Crystal, Space group, Method, Alloy formation enthalpy from the P63/mmc parent compounds CoCu and PtCu [meV/atom], Voigt-Reuss-Hill Poisson ratio ν_VRH, Polycrystalline P-wave velocity [km s⁻¹], Transverse elastic wave velocity in the polycrystal [km s⁻¹], Debye temperature (elastic) [K]
CoPt2Cu3, "Cmcm, no. 63", PBEsol, 21.94, 0.350, 4.645, 2.229, 320.4